First-principles data

1. MoTiGe (No. 156): PBE (remark: doubtful: it includes the strain energy of another functional's geometry) formation energy from the elements -0.01 eV atom⁻¹
2. Sn2GeSiS8 (No. 47): PBE formation energy from the elements -0.10 eV atom⁻¹